Relaxed structures from a DFT study of As on Ge's site next to Ga on Ge's site in Ge (Fd-3m)

They can include metastable forms and reference structures, such as a clean host or a free molecule. Learned potentials proposed many of the starting structures, and made any amorphous part.

A periodic cell (AsGaGe254), relaxed in HSE06:
256
Lattice="-11.372 11.372 11.372 11.372 -11.372 11.372 11.372 11.372 -11.372" pbc="T T T"
Ge 8.534 8.526 -8.526
Ge 7.107 7.108 -7.107
Ge 12.796 7.12 -7.083
Ge 9.945 9.958 -7.105
Ge 8.527 5.691 -5.681
Ge 5.685 8.531 -5.685
Ge 11.362 8.541 -5.685
Ge 8.524 11.378 -5.685
Ge 5.685 14.218 -5.687
Ge 7.107 4.265 -4.264
Ge 12.796 4.289 -4.252
Ge 4.264 7.108 -4.264
Ge 9.951 7.111 -4.261
Ge 15.618 7.101 -4.271
Ge 7.106 9.952 -4.264
Ge 9.946 12.794 -4.26
Ge 17.055 5.684 -2.855
Ge 2.842 2.844 -2.843
Ge 8.534 2.846 -2.846
Ge 5.685 5.687 -2.842
Ge 11.362 5.687 -2.831
Ge 8.527 8.531 -2.841
Ge 5.685 11.375 -2.843
Ge 1.422 1.421 -1.42
Ge 12.797 1.426 -1.423
Ge 18.482 1.421 -1.421
Ge 4.264 4.264 -1.422
Ge 9.945 4.267 -1.414
Ge 15.637 4.266 -1.425
Ge 7.106 7.109 -1.42
Ge 12.792 7.111 -1.421
Ge 4.267 9.949 -1.424
Ge 9.949 9.952 -1.42
Ge 7.1 12.793 -1.413
Ge 4.265 15.638 -1.428
Ge 1.421 18.473 -1.413
Ge 2.843 0 0
Ge 8.53 0.002 0
Ge 14.215 0.001 0
Ge 19.902 0 0.002
Ge 0.001 2.843 0.001
Ge 5.687 2.843 -0.002
Ge 11.372 2.844 0
Ge 17.057 2.843 -0.002
Ge 2.842 5.685 0
Ge 8.524 5.687 0.005
Ge 14.215 5.686 -0.002
Ge 5.685 8.529 0.003
Ge 11.371 8.531 0.002
Ge 2.826 11.362 -0.01
Ge 8.53 11.375 0.003
Ge 5.691 14.24 0.008
Ge 2.867 17.064 0.008
Ge 0.003 19.902 0.003
Ge 1.425 -1.423 1.426
Ge 7.11 -1.421 1.421
Ge 12.794 -1.42 1.421
Ge -1.42 1.421 1.422
Ge 4.266 1.42 1.421
Ge 9.951 1.423 1.421
Ge 15.638 1.422 1.42
Ge 1.423 4.263 1.423
Ge 7.105 4.264 1.424
Ge 12.793 4.267 1.42
Ge 4.264 7.105 1.421
Ge 9.946 7.112 1.422
Ge 1.418 9.938 1.419
Ge 7.1 9.959 1.421
Ge 4.267 12.773 1.401
Ge 1.401 15.64 1.402
Ge -1.413 18.473 1.421
Ge 8.53 -2.842 2.846
Ge 14.214 -2.843 2.843
Ge 0 0 2.844
Ge 5.685 -0.002 2.843
Ge 11.373 0.002 2.843
Ge 17.059 -0.001 2.843
Ge -2.844 2.843 2.842
Ge 2.844 2.842 2.844
Ge 8.528 2.842 2.843
Ge 14.216 2.845 2.841
Ge -0.001 5.684 2.842
Ge 5.685 5.685 2.845
Ge 11.37 5.688 2.842
Ge 2.844 8.525 2.844
Ge 8.525 8.535 2.846
Ge -0.011 11.362 2.826
As 2.84 14.213 2.841
Ge 8.524 14.217 2.845
Ge 5.676 17.048 2.836
Ge 2.844 19.896 2.845
Ge 5.691 11.38 2.868
Ge 0.008 17.064 2.868
Ge 12.791 -4.265 4.264
Ge 4.265 -1.425 4.266
Ge 9.952 -1.42 4.262
Ge 15.636 -1.421 4.264
Ge 1.421 1.42 4.267
Ge 7.107 1.42 4.264
Ge 12.795 1.423 4.263
Ge 18.477 1.424 4.264
Ge -1.422 4.264 4.265
Ge 4.265 4.263 4.266
Ge 9.95 4.265 4.264
Ge 15.637 4.266 4.263
Ge -4.265 7.108 4.265
Ge 1.421 7.105 4.265
Ge 7.107 7.108 4.265
Ge 12.796 7.106 4.264
Ge -1.424 9.949 4.268
Ge 4.265 9.945 4.266
Ge 9.957 9.945 4.267
Ge 1.401 12.773 4.268
Ge 7.119 12.796 4.289
Ge -1.428 15.638 4.266
Ga 4.29 15.662 4.291
Ge 14.213 -5.685 5.687
Ge 5.683 -2.855 5.683
Ge 11.368 -2.845 5.685
Ge 2.843 -0.002 5.686
Ge 8.526 -0.004 5.685
Ge 14.214 0 5.684
Ge -0.002 2.843 5.688
Ge 5.686 2.841 5.687
Ge 11.371 2.843 5.684
Ge -2.842 5.687 5.685
Ge 2.845 5.685 5.686
Ge 8.53 5.686 5.687
Ge 14.217 5.686 5.685
Ge -5.686 8.531 5.685
Ge 0.002 8.529 5.685
Ge 5.69 8.528 5.691
Ge 11.377 8.524 5.687
Ge -2.844 11.375 5.685
Ge 2.867 11.38 5.692
Ge 8.54 11.363 5.687
Ge -5.688 14.218 5.686
Ge 0.007 14.24 5.692
Ge 5.676 14.208 5.677
Ge 2.835 17.048 5.676
Ge 12.791 -7.108 7.107
Ge 9.944 -4.269 7.103
Ge 1.42 -1.42 7.11
Ge 7.102 -1.428 7.103
Ge 12.792 -1.424 7.104
Ge 4.263 1.42 7.107
Ge 9.947 1.421 7.104
Ge 15.636 1.421 7.105
Ge -4.264 4.265 7.108
Ge 1.424 4.264 7.105
Ge 7.107 4.265 7.108
Ge 12.793 4.265 7.105
Ge -7.107 7.108 7.107
Ge -1.421 7.109 7.107
Ge 4.265 7.108 7.108
Ge 9.951 7.107 7.109
Ge 12.794 9.947 7.112
Ge -4.264 9.952 7.107
Ge 1.421 9.959 7.101
Ge 7.11 9.951 7.111
Ge -1.413 12.793 7.101
Ge 4.288 12.796 7.12
Ge 7.101 15.619 7.101
Ge 8.53 -8.526 8.53
Ge 11.368 -5.687 8.526
Ge 2.845 -2.842 8.53
Ge 8.525 -2.846 8.525
Ge 14.212 -2.843 8.529
Ge -0.001 0.002 8.531
Ge 5.684 -0.004 8.526
Ge 11.366 -0.005 8.523
Ge -2.847 2.846 8.535
Ge 2.843 2.842 8.529
Ge 8.528 2.841 8.529
Ge 14.216 2.844 8.525
Ge -5.682 5.691 8.527
Ge 0.005 5.687 8.524
Ge 5.686 5.686 8.53
Ge 11.374 5.685 8.529
Ge -8.527 8.526 8.535
Ge -2.842 8.531 8.528
Ge 2.845 8.535 8.526
Ge 8.53 8.528 8.531
Ge -5.686 11.377 8.524
Ge 0.003 11.375 8.53
Ge 5.686 11.363 8.541
Ge 2.844 14.217 8.524
Ge 7.102 -4.269 9.944
Ge 12.792 -4.268 9.948
Ge 9.946 -1.425 9.947
Ge 7.103 1.42 9.948
Ge 12.79 1.419 9.938
Ge -1.415 4.267 9.945
Ge 9.948 4.268 9.949
Ge 1.422 7.112 9.947
Ge -7.106 9.958 9.945
Ge -1.42 9.952 9.949
Ge -4.261 12.794 9.947
Ge 9.952 -7.109 9.952
Ge 4.262 -1.42 9.952
Ge 1.421 1.423 9.952
Ge 4.263 4.265 9.95
Ge -4.261 7.111 9.951
Ge 7.108 7.107 9.952
Ge 4.266 9.945 9.958
Ge 9.952 9.95 9.952
Ge 8.526 -5.687 11.368
Ge 5.684 -2.845 11.368
Ge 11.366 -2.849 11.367
Ge 2.843 0.002 11.373
Ge 8.522 -0.005 11.367
Ge 0 2.844 11.373
Ge 5.684 2.843 11.372
Ge 11.361 2.826 11.362
Ge -2.832 5.687 11.363
Ge 2.842 5.688 11.371
Ge 8.529 5.686 11.374
Ge -5.686 8.541 11.363
Ge 0.001 8.531 11.372
Ge 5.686 8.524 11.377
Ge 7.107 -7.108 12.792
Ge 4.263 -4.265 12.792
Ge 9.947 -4.268 12.792
Ge 1.421 -1.42 12.795
Ge 7.103 -1.424 12.792
Ge -1.423 1.426 12.798
Ge 4.262 1.423 12.795
Ge 9.937 1.419 12.791
Ge -4.253 4.289 12.796
Ge 1.42 4.267 12.793
Ge 7.104 4.265 12.793
Ge -7.083 7.12 12.796
Ge -1.421 7.111 12.793
Ge 4.263 7.105 12.796
Ge 7.111 9.947 12.794
Ge 5.686 -5.685 14.213
Ge 2.843 -2.843 14.214
Ge 8.528 -2.843 14.213
Ge 0 0.001 14.216
Ge 5.684 0 14.214
Ge 2.841 2.845 14.216
Ge 8.524 2.844 14.216
Ge -0.003 5.686 14.215
Ge 5.684 5.686 14.217
Ge 4.263 -1.421 15.637
Ge 1.42 1.422 15.639
Ge 7.104 1.421 15.637
Ge -1.426 4.266 15.638
Ge 4.263 4.266 15.638
Ge -4.271 7.101 15.619
Ge 2.842 -0.001 17.06
Ge -0.003 2.843 17.058
Ge -2.856 5.684 17.055
Ge -1.421 1.421 18.482
Ge 4.263 1.424 18.477
Ge 0.001 0 19.903

A periodic cell (AsGaGe254), relaxed in r2SCAN:
256
Lattice="-11.352 11.352 11.352 11.352 -11.352 11.352 11.352 11.352 -11.352" pbc="T T T"
Ge 8.519 8.511 -8.511
Ge 7.094 7.096 -7.094
Ge 12.774 7.106 -7.071
Ge 9.927 9.94 -7.092
Ge 8.512 5.68 -5.671
Ge 5.675 8.515 -5.675
Ge 11.343 8.525 -5.675
Ge 8.509 11.357 -5.675
Ge 5.675 14.192 -5.677
Ge 7.094 4.258 -4.256
Ge 4.257 7.095 -4.257
Ge 9.933 7.098 -4.253
Ge 15.591 7.088 -4.264
Ge 7.094 9.934 -4.256
Ge 9.929 12.771 -4.253
Ge 12.774 4.281 -4.246
Ge 17.025 5.673 -2.85
Ge 2.836 2.838 -2.838
Ge 8.519 2.841 -2.841
Ge 5.675 5.677 -2.836
Ge 11.343 5.676 -2.827
Ge 8.512 8.516 -2.836
Ge 5.675 11.354 -2.838
Ge 1.419 1.419 -1.417
Ge 12.775 1.423 -1.42
Ge 18.449 1.418 -1.418
Ge 4.257 4.256 -1.419
Ge 9.927 4.259 -1.412
Ge 15.61 4.258 -1.423
Ge 7.094 7.096 -1.418
Ge 12.77 7.098 -1.418
Ge 4.26 9.931 -1.421
Ge 9.932 9.934 -1.417
Ge 7.088 12.771 -1.411
Ge 4.258 15.61 -1.425
Ge 1.418 18.441 -1.411
Ge 2.838 0 0.001
Ge 8.515 0.001 0
Ge 14.19 0 0
Ge 19.867 0 0.002
Ge 0.001 2.838 0.001
Ge 5.677 2.837 -0.001
Ge 11.352 2.839 0
Ge 17.027 2.838 -0.002
Ge 2.837 5.674 0
Ge 8.509 5.676 0.005
Ge 14.19 5.676 -0.002
Ge 5.675 8.514 0.003
Ge 11.351 8.515 0.002
Ge 2.821 11.342 -0.01
Ge 8.515 11.355 0.003
Ge 5.682 14.214 0.008
Ge 2.862 17.034 0.008
Ge 0.002 19.867 0.003
Ge 1.423 -1.42 1.424
Ge 7.097 -1.419 1.419
Ge 12.771 -1.418 1.419
Ge -1.418 1.419 1.42
Ge 4.258 1.418 1.419
Ge 9.934 1.42 1.419
Ge 15.61 1.419 1.418
Ge 1.42 4.255 1.421
Ge 7.092 4.256 1.422
Ge 12.77 4.259 1.418
Ge 4.257 7.092 1.419
Ge 9.929 7.099 1.42
Ge 1.416 9.921 1.417
Ge 7.088 9.941 1.419
Ge 4.262 12.75 1.398
Ge 1.397 15.614 1.398
Ge -1.411 18.441 1.419
Ge 8.514 -2.837 2.841
Ge 14.188 -2.838 2.839
Ge 0 0 2.839
Ge 5.675 -0.003 2.839
Ge 11.353 0.001 2.838
Ge 17.029 -0.001 2.838
Ge -2.839 2.838 2.837
Ge 2.839 2.836 2.84
Ge 8.513 2.837 2.839
Ge 14.191 2.839 2.837
Ge -0.001 5.674 2.838
Ge 5.675 5.675 2.841
Ge 11.35 5.678 2.838
Ge 2.839 8.51 2.839
Ge 8.51 8.519 2.841
Ge -0.011 11.342 2.822
As 2.839 14.192 2.84
Ge 8.508 14.191 2.84
Ge 5.664 17.016 2.834
Ge 2.839 19.861 2.84
Ge 5.682 11.359 2.863
Ge 0.007 17.034 2.863
Ge 12.769 -4.257 4.257
Ge 4.258 -1.423 4.258
Ge 9.934 -1.418 4.255
Ge 15.609 -1.419 4.256
Ge 1.418 1.418 4.259
Ge 7.094 1.417 4.257
Ge 12.772 1.42 4.255
Ge 18.444 1.422 4.257
Ge -1.42 4.256 4.257
Ge 4.258 4.255 4.258
Ge 9.932 4.257 4.256
Ge 15.61 4.258 4.256
Ge -4.257 7.095 4.257
Ge 1.418 7.092 4.257
Ge 7.095 7.095 4.258
Ge 12.773 7.093 4.257
Ge -1.422 9.931 4.26
Ge 4.258 9.927 4.259
Ge 9.939 9.928 4.26
Ge 1.397 12.75 4.263
Ge 7.105 12.775 4.281
Ge -1.426 15.61 4.259
Ga 4.285 15.637 4.286
Ge 14.187 -5.675 5.677
Ge 5.673 -2.85 5.674
Ge 11.348 -2.841 5.675
Ge 2.838 -0.003 5.676
Ge 8.511 -0.004 5.675
Ge 14.189 0 5.675
Ge -0.002 2.837 5.678
Ge 5.676 2.836 5.677
Ge 11.351 2.837 5.675
Ge -2.837 5.677 5.676
Ge 2.84 5.675 5.676
Ge 8.515 5.675 5.677
Ge 14.192 5.676 5.675
Ge -5.676 8.515 5.676
Ge 0.002 8.514 5.676
Ge 5.68 8.512 5.681
Ge 11.357 8.509 5.677
Ge 8.524 11.343 5.676
Ge -2.839 11.354 5.676
Ge 2.862 11.359 5.683
Ge -5.678 14.192 5.676
Ge 0.007 14.214 5.683
Ge 5.663 14.186 5.664
Ge 2.833 17.016 5.664
Ge 12.769 -7.096 7.095
Ge 9.926 -4.262 7.09
Ge 1.418 -1.419 7.098
Ge 7.089 -1.425 7.09
Ge 12.769 -1.422 7.091
Ge 4.256 1.417 7.095
Ge 9.93 1.418 7.091
Ge 15.609 1.419 7.093
Ge -4.257 4.258 7.095
Ge 1.421 4.256 7.093
Ge 7.095 4.257 7.095
Ge 12.77 4.257 7.093
Ge -7.095 7.096 7.095
Ge -1.418 7.096 7.095
Ge 4.257 7.095 7.096
Ge 9.934 7.095 7.096
Ge -4.257 9.934 7.095
Ge 1.418 9.941 7.089
Ge 7.098 9.934 7.099
Ge 12.771 9.929 7.099
Ge -1.411 12.771 7.089
Ge 4.281 12.775 7.106
Ge 7.087 15.591 7.088
Ge 8.514 -8.511 8.515
Ge 11.348 -5.677 8.512
Ge 2.84 -2.837 8.515
Ge 8.51 -2.842 8.511
Ge 14.187 -2.839 8.514
Ge -0.001 0.001 8.516
Ge 5.674 -0.004 8.512
Ge 11.347 -0.005 8.508
Ge -2.842 2.841 8.519
Ge 2.838 2.837 8.514
Ge 8.513 2.836 8.514
Ge 14.19 2.839 8.51
Ge -5.672 5.68 8.513
Ge 0.005 5.676 8.51
Ge 5.676 5.675 8.515
Ge 11.354 5.675 8.514
Ge -8.512 8.511 8.519
Ge -2.837 8.516 8.513
Ge 2.84 8.519 8.511
Ge 8.515 8.513 8.516
Ge 5.676 11.343 8.525
Ge -5.676 11.357 8.51
Ge 0.002 11.355 8.516
Ge 2.839 14.191 8.509
Ge 9.934 -7.097 9.934
Ge 7.089 -4.262 9.927
Ge 12.769 -4.261 9.931
Ge 4.254 -1.418 9.934
Ge 9.929 -1.423 9.93
Ge 1.418 1.42 9.935
Ge 7.091 1.418 9.931
Ge 12.768 1.417 9.921
Ge -1.413 4.259 9.928
Ge 4.255 4.257 9.933
Ge 9.93 4.26 9.931
Ge -4.254 7.098 9.934
Ge 1.419 7.099 9.93
Ge 7.095 7.095 9.934
Ge -7.093 9.94 9.928
Ge -1.418 9.934 9.932
Ge 4.259 9.928 9.94
Ge 9.934 9.932 9.935
Ge -4.254 12.771 9.93
Ge 8.511 -5.677 11.348
Ge 5.674 -2.841 11.348
Ge 11.347 -2.844 11.347
Ge 8.507 -0.005 11.347
Ge 11.341 2.822 11.342
Ge -2.828 5.676 11.343
Ge -5.676 8.525 11.343
Ge 2.838 0.001 11.353
Ge 0 2.839 11.353
Ge 5.674 2.837 11.352
Ge 2.837 5.678 11.351
Ge 8.513 5.675 11.355
Ge 0.001 8.515 11.352
Ge 5.676 8.509 11.357
Ge 7.094 -7.096 12.769
Ge 4.256 -4.257 12.769
Ge 9.93 -4.261 12.77
Ge 1.418 -1.418 12.772
Ge 7.091 -1.422 12.77
Ge -1.421 1.423 12.775
Ge 4.255 1.42 12.773
Ge 9.92 1.417 12.769
Ge -4.247 4.281 12.775
Ge 1.417 4.259 12.771
Ge 7.092 4.257 12.771
Ge -7.071 7.106 12.775
Ge -1.419 7.098 12.771
Ge 4.256 7.093 12.774
Ge 7.098 9.929 12.772
Ge 5.676 -5.675 14.188
Ge 2.838 -2.838 14.189
Ge 8.513 -2.839 14.188
Ge 0 0 14.191
Ge 5.674 0 14.189
Ge 2.836 2.839 14.192
Ge 8.509 2.839 14.191
Ge -0.003 5.676 14.19
Ge 5.674 5.676 14.193
Ge 4.255 -1.419 15.609
Ge 1.417 1.419 15.611
Ge 7.092 1.419 15.609
Ge -1.424 4.258 15.61
Ge 4.255 4.258 15.61
Ge -4.265 7.088 15.592
Ge 2.837 -0.001 17.03
Ge -0.003 2.838 17.028
Ge -2.851 5.673 17.026
Ge -1.419 1.418 18.45
Ge 4.256 1.422 18.445
Ge 0.001 0 19.867
